First-principles data

Calculations on LaYN$_2$ (P4/mmm) (SL with (m, n) = (3, 3)) with PET-OMat-S (machine-learned potential) yield a cell volume per atom of 16.8 Å³ per atom.
Calculations on a two-dimensional crystal of Mg$_2$Ga$_2$S$_5$ (parallel bilayer, S-on-S stacking) with HSE06+D3 yield a cell parameter a of 3.684 Å, a mean nearest-neighbor separation of 2.337 Å, a thickness d from the bottommost to the topmost atom of 27.91 Å and a center-to-center interlayer distance of 15.89 Å.
Calculations on Ir2Co2SiGe (P4mm) (1 + 1 superlattice) with MS2 (remark: doubtful: it includes the strain energy of another functional's geometry) yield a formation energy from the elements of -0.20 eV atom⁻¹.
With DFT-PBEsol, we obtain for ordered Ba$_{0.5}$Ca$_{0.5}$Ag$_2$Ge$_2$ (P4/nmm) (SL with (m, n) = (2, 2)) (remark: doubtful: the k-mesh, or the interpolation on it, may be too coarse) a density of states within about 0.4 eV of the Fermi energy of 0.332 states/eV per atom.
Calculations on Ti$_3$Au (P4/mmm) with RPA@r2SCAN yield a formation energy from the elements of -0.24 eV atom⁻¹.
With DFT-r2SCAN, we obtain for TiNbAl2 (P4/mmm) (2 + 2 superlattice) an elastic stiffness c44 of 120.0 GPa.
Calculations on VMoB$_3$ (C2/m) (SL with (m, n) = (2, 2)) with DFT-r2SCAN yield an average distance d$_{avg}$ from V to the 7 nearest atoms of 2.290 Å and an average distance d$_{avg}$ from Mo to the 7 nearest atoms of 2.320 Å.
With DFT-PBEsol, we obtain for Lu$_2$BiO$_2$ (I4/mmm) (remark: doubtful) a R(589 nm) of 4.595 % and a real part of the complex refractive index at 589 nm of 1.468.
Calculations on MoCo$_3$Ni$_4$ (I4/mmm) with DFT-PBEsol yield a cell volume per atom of 10.9 Å³ per atom.
With SOGGA, we obtain for Co2Ni (Pnma) a net spin moment of 1.30 μ_B/atom.
With MS-PBEl, we obtain for Co$_3$Ga (I4/mmm) a computed band-gap energy of 0.00 eV.
With PBEsol+DMFT, we obtain for Fe$_4$Pt$_6$CoNi (P4/mmm) (SL with (m, n) = (2, 2)) a maximum long-time d-shell magnetic moment in the paramagnetic phase of 2.680 μB and a maximum short-time (τ = 0) d-shell moment of 2.886 μB.